Calculated properties

rhombohedral V₂GaC [R3̄m] was studied in PBEsol (remark: without LO-TO splitting), where its ω_max(Γ) equals 732 cm⁻¹.